r2SCAN-D4//ωB97X-D3(BJ) run on the gas-phase dissociative ionization e⁻ + AlEt2 → AlEt + C2H5⁺ + 2 e⁻ (remark: not checked against measurements) finished: thermochemical threshold energy at 0 K = 10.04 eV
DFT-LDA run on (Sr, Mo) co-doped monoclinic ZrO2 (P21/c) with 6.25% Sr and 6.25% Mo on the cation sites, no applied stress, one SQS realization with cell contents Zr28Sr2Mo2O64 (remark: not checked against measurements) finished: calculated band gap (counting any defect levels) = 1.9 eV
rev-vdW-DF2//r2SCAN+rVV10 run on tBuCOOH adsorbed on dried amorphous SiO2, with strained, exposed Si and 1.4 free OH per nm², coverage 0.69 per nm², reacted: split into C5H9O2 (on Si) and H (on O), 1 O-H bond opened (remark: the same calculation in r2SCAN+rVV10 missed its lab check; one small patch, and a learned potential made the glass; the surface is metastable, as it has a lower form; other products may be lower) finished: reactive adsorption energy from the gas (negative if exothermic) = -2.70 eV
B2GP-PLYP-D3(BJ)//ωB97X-D3(BJ) run on electron-impact dissociative attachment of AsO2F gas forming AsO2 and F⁻ (remark: not checked against measurements) finished: thermochemical threshold energy at 0 K = 0.44 eV
DFT (r2SCAN) run on In-Zn-O in the amorphous phase (In:Zn at. ratio 1:2), In atom (neighbours O at 2.08, 2.08, 2.13, 2.13 and 2.18 Å; nearest metal Zn at 2.98 Å; 3.24 Å from the defect) at interstitial H (charge 0; as H on metal; nearest metals Zn at 1.8 Å, Zn at 1.8 Å, Zn at 1.9 Å, Zn at 2.8 Å and In at 3.2 Å) (remark: a learned potential made the glass; this form is never the stable one in HSE06) finished: net s spin on the atom (in its PAW sphere) = -0.001 electrons, net p spin on the atom (in its PAW sphere) = -0.002 electrons, net d spin on the atom (in its PAW sphere) = 0.001 electrons
rev-vdW-DF2//r2SCAN+rVV10 run on fluorinated α-Al2O3(0001), with 15.3 bridging F per nm², after replacing 0.7 O per nm² by 2 F each, 1.37 nm² cell (remark: a rebuilt layer, which a real surface needn't reach) finished: shift of the vacuum level from the unmodified surface (against the potential deep in the slab) = -0.01 eV
r2SCAN+rVV10 run on InMe3 adsorbed on bare GaAs(110), coverage 0.74 per nm², intact (remark: partly dissociated, with a bond stretched by over 18%; at best metastable, as a reacted form is lower in r2SCAN+rVV10) finished: net Bader charge on the adsorbate = 0.04 e, vacuum level shift on adsorption = -0.58 eV
ωB97M-V//ωB97X-D3(BJ) run on gas-phase dissociation Si(NH2)(NMe2)2⁻ → Si(NMe2)2 + NH2⁻ (remark: not checked against measurements) finished: dissociation energy at 0 K = 2.79 eV
r2SCAN+rVV10 run on one Cs atom on free-standing monolayer h-BN with a divacancy, where it lands finished: Bader charge of Cs = 0.87 e, Hirshfeld moment of Cs = 0.00 μB, net spin moment = 1 μB, shortest Cs-N distance = 2.90 Å, shortest Cs-B distance = 3.46 Å
r2SCAN+rVV10//rev-vdW-DF2 run on solid Al(iPr-amd)2Cl, molecular solid, C2/c, 2 f.u. per primitive cell, assumed isostructural with the gallium analogue (remark: the same calculation in rev-vdW-DF2 missed its lab check on differences between like compounds) finished: static sublimation energy (no vibrations) = 146.3 kJ/mol, sublimation enthalpy at 298 K (estimated as the static energy minus 2RT) = 141.3 kJ/mol
B2GP-PLYP-D3(BJ)//ωB97X-D3(BJ) run on gas-phase dissociative ionization e⁻ + TiF3(NMe2) → TiF2(NMe2)⁺ + F + 2 e⁻ (remark: not checked against measurements) finished: thermochemical threshold energy at 0 K = 13.22 eV
r2SCAN+rVV10 run on Si0.5Ge0.5(100)-(2×1), with one H on each dimer atom, reaction Si-H* + SiHCl3 → Si-Cl* + SiH2Cl2, 1.22 nm² cell (remark: not checked against measurements; one random arrangement of the alloy) finished: reaction energy (from the separated reactants to the adsorbed products) = -0.24 eV, reaction energy (from the separated reactants to the separated products) = 0.01 eV, desorption energy of the gaseous product = 0.24 eV
r2SCAN+rVV10//rev-vdW-DF2 run on OH adsorbed on Al/Ir-terminated IrAl(110), supercell area of 1.02 nm² (remark: not checked against measurements) finished: mean formation energy per adsorbate (1.0 per nm², against H2O(g) and H2(g)) = -0.67 eV, mean formation energy per adsorbate (3.9 per nm², against H2O(g) and H2(g)) = -0.76 eV
r2SCAN-D4/SMD//B3LYP-D4 run on aqueous cleavage of the Ti-N bond of Ti(NH2)3-NHTi(NH2)3 (a cluster model of a nitrogen-rich nitride of Ti) by H2O2 (keeping its O-O bond), 3 additional explicit H₂O, etchant at 1 mol L⁻¹, path starting with binding of the new group at the metal center (remark: this method missed its lab check; the change with temperature is unreliable; another path, with a much lower barrier, may be taken instead; the metal has fewer neighbors than in many solids, so may react far more easily than its film; the metal may hold too few waters; ωB97M-V's barriers on metals are below measured ones; forms with a further bridge, which can be much lower, were left out) finished: log10 of the Eyring rate per bond in s⁻¹ (80 °C, 1 mol/L of etchant) = 7.3
r2SCAN ΔSCF run on In-Zn-O in the amorphous phase (In:Zn at. ratio 1:5), O atom (of those within 4 Å) whose 1s level changes most at an O vacancy (charge +2) (remark: not checked against measurements; a learned potential made the glass; some sites include a lasting rearrangement of the glass) finished: scatter (1σ) of the core-level O 1s binding-energy shift (over 8 sites) = 0.51 eV
PBEsol on HSE06 geometries run on beta-silicon nitride (P6_3/m, hexagonal), substitutional Mn on the Si site, charge -2, spin 5/2, about Cs symmetry, nucleus: Mn with 4 N at 1.97 to 1.99 Å, part of the defect and with the most spin finished: net spin on the atom (in its Voronoi cell) = 4.236 electrons